DFT results

| Crystal | Space group | Case | Theory | Centre-to-centre vertical distance between the film's highest and lowest atoms other than hydrogen [Å] | d_min (non-H atoms only) [Å] |
|---|---|---|---|---|---|
| (11-20)-oriented GeSi3 surface | R3m, No. 160 | 3.9-Å-thick slab passivated with hydrogen | GGA-PBEsol | 1.950 | 2.341 |